Calculated properties

Mo2NiRu (I4/mmm), (112) surface, no spin by DFT-r2SCAN => γ_surf 2.67 J m-2
monoclinic InZnAsTe(221) surface (Cc) by r2SCAN+rVV10 => γ_surf 0.57 J m-2
NaSr3LaTi5O15 (I-42m), (100) surface by DFT-r2SCAN => γ_surf 1.13 J m-2
hexagonal AlTa₂Ti₂C₃(0001) surface (P6₃mc) by DFT-r2SCAN => γ_surf 2.31 J m-2
Hf3Sn2C2 (P-3m1), (0001) surface by DFT-r2SCAN => γ_surf 0.73 J m-2
Nb4Al (Fmmm), (110) surface by DFT-r2SCAN => γ_surf 2.34 J m-2
orthorhombic Al₂ZnGeAs₄(100) surface (Cmc2₁) by DFT-r2SCAN => γ_surf 0.63 J m-2
Sr23ZnZr4O32 (Cm), (001) surface by DFT-r2SCAN => γ_surf 0.65 J m-2
Pb3CuSiSe4Br3 (P63), (10-10) surface by DFT-r2SCAN => γ_surf 0.17 J m-2
triclinic UV₂O₁₀Se(101̄) surface (P1̄) by r2SCAN+rVV10 => γ_surf 0.16 J m-2
orthorhombic AlMg₃CuTe₅(510) surface (C222) by r2SCAN+rVV10 (remark: may be polar) => γ_surf 0.53 J m-2
tetragonal Hf₂MgSrO₆(100) surface (P4₂/nmc) by DFT-r2SCAN => γ_surf 1.36 J m-2
orthorhombic Pt₂PdAs(010) surface (Cmcm) by DFT-r2SCAN => γ_surf 0.80 J m-2
orthorhombic W₃KTe₃(203) surface (Pnma) by r2SCAN+rVV10 => γ_surf 0.31 J m-2
triclinic (C₁₆H₁₇ONSe)(C₁₆H₁₇O₂N) (P1), (1̄11) face by r2SCAN+D4 => γ_surf 0.12 J m-2
tetragonal Cu₃La₄LiO₄Se₄(102) surface (P4̄2m) by DFT-r2SCAN => γ_surf 0.80 J m-2
hexagonal PdXe₃₅(112̄3) surface (P6̄m2) by r2SCAN+rVV10 (remark: perhaps lowered by a distortion) => γ_surf 0.04 J m-2
trigonal Sn₂Hf₆ScN₆(0001) surface (P3̄m1) by DFT-r2SCAN => γ_surf 0.41 J m-2
Ba2Sc7Hf2In3C3O2 (P4mm), (001) surface by DFT-r2SCAN => γ_surf 0.23 J m-2
orthorhombic WTa₃Si₂(113) surface (Fmm2) by DFT-r2SCAN => γ_surf 2.67 J m-2
cubic BePt₂Li(210) surface (Fm3̄m) by DFT-r2SCAN => γ_surf 1.82 J m-2
tetragonal Be₂BPN₄(112) surface (I4̄2m) by DFT-r2SCAN (remark: may be polar) => γ_surf 2.79 J m-2
Cu2NiSi (Cmce), (100) surface, no spin by DFT-r2SCAN => γ_surf 1.62 J m-2
orthorhombic Zr₁₈CsSe₄S₁₂(001) surface (Cmmm) by DFT-r2SCAN => γ_surf 0.25 J m-2